Formula; System; Method; Remark; Result
Mo(110) (clean surface); ordered monolayer of the thiol C18H38S (R-SH → RS* + ½ H2, R = octadecyl), 4.77 molecules/nm², 1 per cell; optB88-vdW on rev-vdW-DF2 geometries; "this kind of calculation missed its lab check; such changes were mostly too negative; noisy by about 0.05 eV"; change in work function on coating -1.90 eV
β-Si3N4(0001) with 6.0 OH and 6.0 NH per nm²; ordered monolayer of the silanetriol C11H26O3Si (O-H* + R-Si(OH)3 → O-Si(OH)2R* + H2O, R = undecyl), 4 molecules per nm², 2 per cell; BEEF-vdW on rev-vdW-DF2 geometries; "this kind of calculation missed its lab check; such changes were mostly too negative; the silanes aren't cross-linked"; change in work function on coating (the step in the vacuum level, with no band bending) -1.62 eV
Ru(0001) (clean surface); ordered monolayer of the thiol C10H5F17S (R-SH → RS* + ½ H2, R = 1H,1H,2H,2H-perfluorodecyl), 2.27 molecules/nm², 1 per cell; r2SCAN+rVV10 on rev-vdW-DF2 geometries; "this kind of calculation missed its lab check; such changes were mostly too negative"; change in work function on coating -0.37 eV
Au(111) (clean surface); ordered monolayer of the thiol C2H6S (R-SH → RS* + ½ H2, R = ethyl), 5.49 molecules/nm², 2 per cell; BEEF-vdW on rev-vdW-DF2 geometries; "this kind of calculation missed its lab check; without the metal adatoms that real thiolates bind; such changes were mostly too negative; without the herringbone reconstruction"; change in work function on coating -1.27 eV
bare monoclinic HfO2(-111) substrate; ordered monolayer of the phosphonic acid C11H23O3P (R-PO(OH)2 → RPO3H* + H*, R = undec-10-enyl, H* on a surface anion), 2.29 molecules/nm², 1 per cell; r2SCAN+rVV10 on rev-vdW-DF2 geometries; "this kind of calculation missed its lab check; such changes were mostly too negative; protons moved, so the layer isn't quite the equation's product"; change in work function on coating (the step in the vacuum level, with no band bending) -1.08 eV
bare monoclinic WO3(001); ordered monolayer of the phosphonic acid C11H25O4P (R-PO(OH)2 → RPO3H* + H*, R = 11-hydroxyundecyl, H* on a surface anion), 3.69 molecules per nm², 2 per cell; BEEF-vdW on rev-vdW-DF2 geometries; "this kind of calculation missed its lab check; such changes were mostly too negative; protons moved, so the layer isn't quite the equation's product"; change in work function on coating (the step in the vacuum level, with no band bending) -1.77 eV
anatase-type TiO2 with a clean exposed (101) plane; ordered monolayer of the sulfonic acid C4H10O3S (R-SO3H → RSO3* + H*, R = butyl, H* on a surface anion), 2.58 molecules/nm², 1 per cell; BEEF-vdW on rev-vdW-DF2 geometries; "this kind of calculation missed its lab check; such changes were mostly too negative"; change in work function on coating (the step in the vacuum level, with no band bending) -0.12 eV
bare Cu(111); ordered monolayer of the phosphonic acid C12H24F3O3P (R-PO(OH)2 → RPO3H* + ½ H2, R = 12,12,12-trifluorododecyl), 4.55 molecules per nm², 1 per cell; r2SCAN+rVV10 on rev-vdW-DF2 geometries; "this kind of calculation missed its lab check; such changes were mostly too negative"; change in work function on coating -0.14 eV